First-principles data

Calculations on Ti₅ON₃ (space group No. 166) with DFT (r2SCAN) yield an E_f of -1.9 eV atom⁻¹. Calculations on CdGe₂I₂Br₄ (space group No. 164) with r2SCAN+D4 yield an E_f of -0.6 eV atom⁻¹. Calculations on the bismuth indium oxide BiInO₄ (space group No. 113) with DFT (r2SCAN) yield an E_f of -1.3 eV atom⁻¹. Calculations on Pd2Se3 (space group P21/m) (no spin) with r2SCAN+rVV10 yield an E_f of -0.3 eV atom⁻¹. Calculations on Hf₄AsN₄Te (space group No. 65) with DFT (r2SCAN) yield an E_f of -1.5 eV atom⁻¹. With r2SCAN+rVV10, we obtain for the hafnium tin oxide HfSnO₄ (space group No. 30) an E_f of -2.9 eV atom⁻¹. Calculations on KRh6As4 (space group P-6m2) with DFT (LDA) yield an E_f of -0.5 eV atom⁻¹. With DFT (r2SCAN), we obtain for the La-Cu-Al compound LaCuAl₃ (space group No. 129) an E_f of -0.3 eV atom⁻¹. With DFT (r2SCAN), we obtain for Ca5Mn2N6 (space group Pm) an E_f of -0.9 eV atom⁻¹. Calculations on the yttrium bismuth telluride YBiTe₃ (space group No. 148) with r2SCAN+rVV10 yield an E_f of -0.9 eV atom⁻¹. Calculations on La₄O₄SeS₂ (space group No. 38) with r2SCAN+rVV10 yield an E_f of -3.2 eV atom⁻¹. With DFT (r2SCAN), we obtain for the zirconium ruthenium osmium boride Zr₃Ru₂OsB₃ (space group No. 10) an E_f of -0.7 eV atom⁻¹.